GaP, V_P-H_i pair, net charge +1, electron spin 1/2, roughly Cs local symmetry; r²SCAN on HSE06 geometries (remark: this charge is never the stable one); net spin magnetization summed over all Ga sites: 0.62 electrons; net spin magnetization summed over all H sites: 0.11 electrons; net spin magnetization summed over all P sites: 0.27 electrons
GaN, Li_Ga-S_N pair, defect charge +1, total spin 1, approximate point group Cs; r²SCAN on HSE06 geometries; net spin magnetization summed over all Ga sites: -0.03 electrons; net spin magnetization summed over all Li sites: 0.05 electrons; net spin magnetization summed over all N sites: 1.89 electrons; net spin magnetization summed over all S sites: 0.09 electrons
rutile SnO2, Ga_Sn-H_i pair, +1 charge state, S = 1/2, symmetry close to C1; PBEsol on HSE06 geometries; net spin magnetization summed over all Ga sites: 0.00 electrons; net spin magnetization summed over all H sites: 0.00 electrons; net spin magnetization summed over all O sites: 1.03 electrons; net spin magnetization summed over all Sn sites: -0.03 electrons
ZrHfO4 [Pc], Ga_Hf-Ga_Hf pair, ferroelectric orthorhombic phase with alternating (001) planes of Hf and Zr, q = -1, S = 1/2, near-C1 symmetry; HSE (remark: this charge is never the stable one); net spin magnetization summed over all Ga sites: -0.01 electrons; net spin magnetization summed over all Hf sites: 0.00 electrons; net spin magnetization summed over all O sites: 1.03 electrons; net spin magnetization summed over all Zr sites: -0.01 electrons
monoclinic Ga2O3, Hf_Ga-Li_Ga pair, charge +1, spin 1, on the Ga site with 4 O at a mean 1.84 Å and the Ga site with 6 O at a mean 2.00 Å, about C1 symmetry; DD-PBE0 on HSE06 geometries; net spin magnetization summed over all Ga sites: -0.04 electrons; net spin magnetization summed over all Hf sites: 0.00 electrons; net spin magnetization summed over all Li sites: 0.00 electrons; net spin magnetization summed over all O sites: 2.04 electrons